compound, system, functional, length of the new B-Si bond in the product [Å]
"stepped Si(001)-2x1:H surface, SB steps, rebonded edge structure", "reaction BCl3(g) + H* → BCl2* + HCl(g) (exchange with a surface group; the two bonds swap partners) at a surface Si atom that is rebonded to a step, 4.73 nm² surface cell", r2SCAN+rVV10, 2.00